Compound; Space group; System; Functional; Remark; Result; expt.
GaAlS3; C2/m; (001) surface, film 6.8 angstroms in thickness; PBE+D3; -; E_vac − E_CBM 4.59 eV; -
HgZnS2; P3m1; substitutional Ga impurity at the Hg site, 11.1% Ga substitution; DFT-PBEsol; -; "lattice parameter a 3.937 angstrom; length of lattice vector c 6.578 angstrom; mean distance between the dopant and its 4 nearest neighbours 2.303 angstrom; atomic volume change ΔΩ/Ω_0 -0.555 %"; -
Mg6As3P; R-3m; -; DFT-PBEsol; -; mean atomic volume 22.9 Å^3/atom; -
Ta2NbCN2; Amm2; (010) surface, film 13.7 angstroms in thickness; MACE-MPA-0 (machine-learned potential); -; specific surface energy 2.52 J/m²; -
GeSb2Se2Te2; R3m; 2D sheet, thickness 1 layer; r2SCAN+rVV10; doubtful; E_vac − E_CBM 5.15 eV; -
hcp elemental thallium; -; substitutional In atom, sublattice concentration 1/36; PBE+D3(BJ); doubtful: it includes the strain energy of another functional's geometry; substitutional energy 0.05 eV; -
gallium monosulfide (GaS); R-3m; 2D sheet, thickness 1 layer; HSE06@PBE; -; ionisation energy 6.81 eV; GaS (P63/mmc): ionisation energy 6.5 eV
InGaPAs; Cm; (010) surface, film 6.2 angstroms in thickness; PW91; -; ionisation energy 5.07 eV; -